Simulation summary

| Compound | System | Theory | Remark | ⁶⁷Zn quadrupole coupling constant (C_Q) [MHz] |
|---|---|---|---|---|
| a-InGaZnO$_{4}$ model prepared by cooling at 270 K/ps | Zn atom (bonded to 4 O at 1.88 to 2.47 Å), defect-free, quenched sample 3 | LAK on r2SCAN geometries | such values missed their lab check; a learned potential made the glass | 45.9 |